According to r2SCAN+U, tetragonal copper chromite (I4_1/amd) has a theoretical minimum vertical gap between the valence and conduction bands of 0.27 eV.